Calculated properties

| Formula | Symmetry | Case | Method | Remark | Result | measured |
|---|---|---|---|---|---|---|
| alpha-Sr (001) surface | - | slab thickness = 12.0 Å | MACE-MPA-0 (machine-learned potential) | - | surface energy 0.28 J/m² | - |
| MgCd2SeTe2 (010) surface | Cm, No. 8 | slab thickness = 6.7 Å | HSE06@PBE | - | calculated band gap 2.57 eV | - |
| merenskyite (PdTe2) | - | (10-10) slab, slab thickness = 17.7 Å | revPBE | - | density of states within about 0.2 eV of the Fermi level 0.434 states/eV per atom | - |
| Na4InVO6 | Cm, No. 8 | - | PET-OMAD-S+D3(BJ) (machine-learned potential) | - | shear modulus (Hill average) 21.05 GPa; Young's modulus (Hill average) 55.36 GPa; highest zone-centre vibration of the computed cell 847.0 cm⁻¹; Poisson's ratio (Hill average) 0.315; longitudinal speed of sound in a polycrystal 4.770 km/s; transverse speed of sound in a polycrystal 2.479 km/s | - |
| fluorite-type PtGa2 | Fm-3m | Si substituting for Ga, 1 in 16 | DFT (PBEsol) | doubtful | density of states within about 0.4 eV of the Fermi level 0.427 states/eV per atom | - |
| HfTiN | Cmmm | neutral N vacancy (next to 2 Hf and 4 Ti), 24-atom cell | DFT (PBEsol) | - | mean outward shift of the defect site's first shell of neighbours 0.043 Å; largest shift of a host atom 0.093 Å | - |
| LiPt3CdZn3 | P-4m2, No. 115 | neutral V_Zn center (next to 4 Cd, 4 Pt and 4 Zn), 32-atom simulation cell | DFT (PBEsol) | - | mean outward shift of the defect site's first shell of neighbours -0.055 Å; largest shift of a host atom 0.267 Å | - |
| ZnTi4As4Se | I4/mmm, No. 139 | - | rev-vdW-DF2 | - | density of states within about 0.2 eV of the Fermi level 0.797 states/eV per atom | - |
| AgCuNiSn (110) surface | F-43m, No. 216 | slab thickness = 4.4 Å | DFT-LDA | - | work function 4.42 eV | - |
| Ga2Al3NP4 | Cm, No. 8 | - | SevenNet-0 (machine-learned potential) | - | volume 18.5 Å³ per atom | - |
| tetragonal WSi2 (001) surface | - | slab thickness = 15.6 Å | rev-vdW-DF2 | - | calculated band gap 0.00 eV | WSi2 (hexagonal, P6222): band gap 0.4 eV (film, resistivity vs temperature) |
| w-BN (11-20) surface | - | slab thickness = 3.8 Å | revPBE | doubtful: it includes the strain energy of another functional's geometry | surface energy 2.25 J/m² | - |